First-principles data

LiCuIn$_{2}$S$_{4}$ [I-4, #82] was studied in PET-OMAD-S (machine-learned potential), where its ΔE$_{f}$ equals -0.73 eV/atom. BaPbSn$_{2}$O$_{6}$ [Amm2, #38] (-0.8% biaxial strain in the (001) plane) was studied in DFT-PBE, where its unit-cell parameter a equals 8.247 angstrom, its cell length b equals 5.832 angstrom, its c-axis length equals 5.949 angstrom, its volumetric mass density equals 7.869 g/cm^3, its mean NN distance equals 2.182 angstrom and its d$_{min}$(Pb–first shell) equals 2.444 angstrom. Pd$_{2}$Ni$_{5}$Au$_{3}$B$_{2}$ [F-43m, #216] was studied in DFT-PBE, where its average volume per atom equals 12.7 Å3/atom. SrBaPb$_{2}$S$_{6}$ [I-42m, #121] was studied in SevenNet-l3i5 (machine-learned potential), where its ΔE$_{f}$ equals -0.93 eV/atom. Within DFT-PBE, GeSi4C5 [P3m1] (on the lattice of SnSi4C5) is found to have a calculated E$_{g}$ (direct) of 2.863 eV. Within rev-vdW-DF2, a nanosheet of ZnSiS$_{3}$ is found to have a ΔE$_{f}$ of -0.48 eV/atom. Within PET-MAD-S 1.6 (machine-learned potential), YW6P4Cl4 [P-1] (-2.4% uniaxial strain along [010]) is found to have an E$_{strained}$ − E$_{unstrained}$ of 5.082 meV per atom and a uniaxial stress σ (positive in tension) of -3.814 GPa. Within rev-vdW-DF2, CaF2-type cobalt disilicide is found to have a wavenumber of the lowest-lying optical phonon at the Brillouin zone centre (negative if imaginary) of 328.0 1/cm.